Calculations on LaPbGe [No. 187] with GGA-PBEsol yield a D(E) averaged from about 0.2 eV below to about 0.2 eV above E$_F$ of 0.569 states/eV per atom and an average Fermi velocity of 5.668 10⁵ m/s. Calculations on TaCo2Ni [Pmm2] with GGA-PBE yield a D(E) averaged from about 0.2 eV below to about 0.2 eV above E$_F$ of 0.844 states/eV per atom, an average Fermi velocity of 2.737 10⁵ m/s and a spin polarisation near the Fermi level of -40.67 %. With GGA-PBE, we obtain for LiCuBi2S6 [R3] (+1.2% biaxial strain in the (0001) plane) a D(E) averaged from about 0.2 eV below to about 0.2 eV above E$_F$ of 0.826 states/eV per atom, an E$_{strain}$ of 1.320 meV/atom and an average in-plane stress (tensile positive) of 0.710 GPa. Calculations on Cu (copper) [No. 225] with rVV10 yield a D(E) averaged from about 0.2 eV below to about 0.2 eV above E$_F$ of 0.309 states/eV per atom and an average Fermi velocity of 10.79 10⁵ m/s.